Compound & Space group & Theory & Compression modulus [GPa] & measured \\
\hline
TiWMoAl & F-43m & SevenNet-l3i5 (machine-learned potential) & 188 & - \\
NbFeSb & F$\bar{4}$3m, No. 216 & DFT-PBEsol & 184 & - \\
PtS & P42/mmc & PET-OMAD-S (machine-learned potential) & 135 & - \\
B$_2$PSb & R3m, No. 160 & DFT-PBEsol & 129 & - \\
α′-Ag$_3$In & - & PET-OMAD-S (machine-learned potential) & 94 & - \\
SrMg2As2 & P-3m1 & PET-OMAD-S (machine-learned potential) & 48 & - \\
luzonite-type Al$_{0.25}$Ga$_{0.75}$As & - & PET-OMAD-S (machine-learned potential) & 64 & - \\
AlB2-type HfB$_2$ & P6/mmm, No. 191 & DFT-PBEsol & 264 & bulk modulus 222 GPa \\